triclinic ordered In$_{0.25}$Ga$_{0.5}$Al$_{0.25}$Sb [P1] (P1 ordered phase, 67% dissimilar pairs) was studied in rSCAN (remark: doubtful: it includes the strain energy of another functional's geometry), where its relative energy vs. Cm ordering equals 0.023 meV per atom. monoclinic Mg$_4$O$_7$Zn$_3$ [C2/m] (C2/m ordered phase, 43% dissimilar pairs) was studied in PBE+D3 (remark: doubtful: it includes the strain energy of another functional's geometry), where its relative energy vs. Cm ordering equals 1.544 meV per atom. Cd2SSe [Pmc21] was studied in r2SCAN, where its relative energy vs. Cm ordering equals -2.488 meV per atom. Ge2BiSbTe5 [P1] (P1 order with 56% unlike pairs) was studied in LDA (remark: doubtful: it includes the strain energy of another functional's geometry), where its relative energy vs. Cm ordering equals -1.917 meV per atom.